When a P substitutional on Al in wurtzite AlN (net magnetization 1 μB (q = -1), 0 μB (q = -2)) is calculated with DD-r²SCAN (remark: one charge is never the lowest (negative U)), the mass-weighted structural difference ΔQ = (Σ mi ΔR_i²)^½ between charge states -1 and -2 is 1.51 amu^½ Å and the max. atomic displacement, -1/-2 is 0.21 angstrom. We ran HSE on Ga_Hf point defect close to the interface of amorphous HfO₂ on amorphous InGa₃Zn₂O₈ (layer: amorphous HfO₂, distance from interface 2: 5.8 Å, bonded atoms: 7 O) (remark: one site in one model; a metastable level; the glass itself may hold the carrier; includes a wider rearrangement of the stack; this method missed its lab check; includes rebonding) and found that its mass-weighted atomic displacement on charge capture or emission, ΔQ (0/-1) is 9.5 amu^½ Å. When a vacant Cd site in zinc blende CdTe [F4̄3m, cubic] (net magnetization 1 μB (q = -1), 0 μB (q = -2)) is calculated with HISS (remark: one charge is never the lowest (negative U)), the mass-weighted structural difference ΔQ = (Σ mi ΔR_i²)^½ between charge states -1 and -2 is 7.59 amu^½ Å and the max. atomic displacement, -1/-2 is 0.44 angstrom. We ran HSE on an As vacancy near the interface of Al2O3 on In0.5Ga0.5As(110) (7.1 Å into the In0.5Ga0.5As from interface 1, the upper (110) face of In0.5Ga0.5As against Al2O3, at a site bonded to 2 Ga + 2 In) (remark: one site in one model; one charge is only metastable; this method missed its lab check) and found that its mass-weighted atomic displacement on charge capture or emission, ΔQ (+1/0) is 7.8 amu^½ Å. When a C substitutional on O in MgO [Fm3̄m, cubic] (N↑ − N↓ equivalent to 1 μB at q = +3 and 2 μB at q = +2, higher-lying local minimum at q = +2) is calculated with r²SCAN (remark: it has rearranged away from the named sites; one charge is never the lowest (negative U)), the mass-weighted structural difference ΔQ = (Σ mi ΔR_i²)^½ between charge states +3 and +2 is 2.58 amu^½ Å and the max. atomic displacement, +3/+2 is 0.33 angstrom. We ran HSE on a vanadium substitutional on Hf in zircon-type HfSiO₄ (net magnetization 0 μB (q = +1), 1 μB (q = 0)) and found that its mass-weighted structural difference ΔQ = (Σ mi ΔR_i²)^½ between charge states +1 and 0 is 1.70 amu^½ Å and its max. atomic displacement, +1/0 is 0.10 angstrom. We ran r²SCAN on a vacant Ge site adjacent to a P substitutional on Si in zinc blende Si₀.₅Ge₀.₅ (chemically ordered alloy, total spin moment of 1 μ_B in the 0 charge state and 0 μ_B in the -1 charge state) (remark: the same atoms are lower as another defect) and found that its mass-weighted structural difference ΔQ = (Σ mi ΔR_i²)^½ between charge states 0 and -1 is 5.46 amu^½ Å and its max. atomic displacement, 0/-1 is 0.55 angstrom. When an interstitial H atom in zircon-type ZrSiO₄ (N↑ − N↓ equivalent to 1 μB at q = 0 and 0 μB at q = -1, higher-lying local minimum at q = 0) is calculated with HISS (remark: one charge is never the lowest (negative U)), the mass-weighted structural difference ΔQ = (Σ mi ΔR_i²)^½ between charge states 0 and -1 is 2.77 amu^½ Å and the max. atomic displacement, 0/-1 is 0.73 angstrom. When a F substitutional on C in 3C-SiC [F4̄3m, cubic] (net magnetization 1 μB (q = +2), 0 μB (q = +1)) is calculated with DD-r²SCAN, the mass-weighted structural difference ΔQ = (Σ mi ΔR_i²)^½ between charge states +2 and +1 is 4.40 amu^½ Å and the max. atomic displacement, +2/+1 is 0.72 angstrom. We ran HSE on interstitial O near the interface of ZrO2/SiO2 on Si(001) (2.4 Å into the amorphous SiO2 from interface 3, the second interface of SiO2 with ZrO2, bonded to 2 Si at charge 0, bonded to 2 Si at charge -2) (remark: one site in one model; one charge is only metastable; the defect moves or rebonds away from this site; not converged with the cell's size; this method missed its lab check; includes rebonding) and found that its mass-weighted atomic displacement on charge capture or emission, ΔQ (-1/-2) is 14.5 amu^½ Å. We ran HISS on Pt on Ga's site in zinc-blende GaP [F-43m] (net spin 0 μB at charge -1 and 1 μB at charge -2) (remark: the spin is unsure) and found that its mass-weighted structural difference ΔQ = (Σ mi ΔR_i²)^½ between charge states -1 and -2 is 4.41 amu^½ Å and its max. atomic displacement, -1/-2 is 0.21 angstrom. We ran HSE on F on O's site next to Hf on Si's site in alpha-quartz SiO2 [P3221] (net spin 1 μB at charge 0 and 0 μB at charge -1, in a metastable form at charge 0) (remark: one charge is never the lowest (negative U); it has rearranged away from the named sites) and found that its mass-weighted structural difference ΔQ = (Σ mi ΔR_i²)^½ between charge states 0 and -1 is 8.49 amu^½ Å and its max. atomic displacement, 0/-1 is 1.18 angstrom. We ran HSE on interstitial O near the Al₂O₃/Ga-terminated GaAs(001) interface (6.2 Å into the amorphous Al2O3 from interface 1, the upper cation-terminated (001) face of GaAs against Al2O3, bonded to 1 Al + 1 O at charge 0, bonded to 3 Al at charge -2) (remark: one site in one model; one charge is only metastable; the defect moves or rebonds away from this site; not converged with the cell's size; its depth differs with its charge; this method missed its lab check; includes rebonding) and found that its mass-weighted atomic displacement on charge capture or emission, ΔQ (0/-2) is 18.8 amu^½ Å. When interstitial O near the interfaces of the HfO₂/SiO₂ stack on Si(001) (0.9 Å into the amorphous HfO2 from interface 2, the first interface of SiO2 with HfO2, bonded to 1 Hf + 1 O + 1 Si at charge 0, bonded to 1 Hf + 2 Si at charge -2) is calculated with HSE (remark: one site in one model; one charge is only metastable; includes a wider rearrangement of the stack; the defect moves or rebonds away from this site; not converged with the cell's size; its depth differs with its charge; this method missed its lab check; includes rebonding), the mass-weighted atomic displacement on charge capture or emission, ΔQ (0/-1) is 13.7 amu^½ Å. We ran r²SCAN on a vacant N site adjacent to a Ge substitutional on Ga in alpha-GaN (net magnetization 1 μB (q = +1), 0 μB (q = 0)) and found that its mass-weighted structural difference ΔQ = (Σ mi ΔR_i²)^½ between charge states +1 and 0 is 2.07 amu^½ Å and its max. atomic displacement, +1/0 is 0.12 angstrom. We ran DD-r²SCAN on a N substitutional on O in theta-Al₂O₃ (on O bonded to 3 Al at 1.83 Å on average, magnetization 0 μB per cell at charge +3 and 1 μB per cell at charge +2) (remark: it has rearranged away from the named sites; the same atoms are lower as another defect) and found that its mass-weighted structural difference ΔQ = (Σ mi ΔR_i²)^½ between charge states +3 and +2 is 4.63 amu^½ Å and its max. atomic displacement, +3/+2 is 0.70 angstrom.